Computed values

second activated complex formed as H3PO4 splits the silicon–oxygen bond of Si(OH)2F-OSiH3 (a cluster mimicking SiO2) in aqueous solution, 4 further explicit waters, etchant at 1 mol/L, associative path; at this point: Si-O breaks and H transfer
functional: B3LYP-D4/C-PCM
Si–O(leaving group) distance: 2.286 Å
imaginary frequency magnitude: 160 cm⁻¹